DFT results

With r²SCAN+rVV10, we obtain for SrGaAlSe4 (P4/nbm) a basal-plane hole effective mass of 0.72 m0 and a c-axis hole mass m_h,c of 1.2 m0.